Simulation summary

Compound; Symmetry; Method; Average interband ε₂ between 800 and 2500 nm
La4Bi2SbTe; P2/m, #10; r²SCAN+rVV10; 1.9
Ti2TaCo3; P4/mmm; r²SCAN; 24
Zr6SnBi2; P-62m, #189; r²SCAN; 37
LaAu5Zn; I-4m2, #119; r²SCAN; 41
Y2Ni3GaSn4; P-4m2; r²SCAN; 24
HfTiN; P3m1, #156; r²SCAN; 21
ordered La3PtSe1.5S0.5; C2/m, #12; r²SCAN+rVV10; 22
GdIr2B2; Fddd, #70; r²SCAN; 18